Calculated properties

bare RuAl(110), surface Ru atom (bonded to 6 Al and 4 Ru, and to C and O of the adsorbate; 0.1 Å above the adsorbate-free surface's top heavy atom; one of 2 alike) beside intact adsorbed Co(CO)3(NO), coverage 1.00 per nm²; r²SCAN+rVV10 (remark: at best metastable, as a reacted form is lower); shortest Ru-Al bond distance: 2.51 angstrom; maximum Ru–Al bond length: 2.65 angstrom; smallest bonded Ru–Ru distance: 2.92 angstrom; maximum Ru–Ru bond length: 3.09 angstrom; length of the Ru-C bond to the adsorbed species: 2.22 angstrom; length of the Ru-O bond to the adsorbed species: 2.30 angstrom